First-principles data

Task: estimate the r²SCAN result for B2NP in P3m1 (+1.5% biaxial strain in the (0001) plane, other dimensions held) (remark: doubtful).
Answer: electron effective mass m* 0.47 m_0

Q: What does GGA-PBEsol give for NaNCO in No. 160 ((0001)-plane biaxial strain: +1.5%)?
A: The electron effective mass m* is 0.65 m_0.

Q: What does GLLB-SC give for CaAl2Si2-type BaMg2As2 in No. 164?
A: The electron effective mass m* is 0.39 m_0.

Task: estimate the DFT-LDA result for CaMg2Sb2 (calcium magnesium antimonide) in No. 164 ((0001) biaxial strain, ε_∥ = -1.5%, ε_⊥ = 0).
Answer: electron effective mass m* 0.27 m_0